DFT (r2SCAN) run on LiZnFeMo3O8 [R3m, #160] finished: modulus of rigidity = 61 GPa, E-modulus = 165 GPa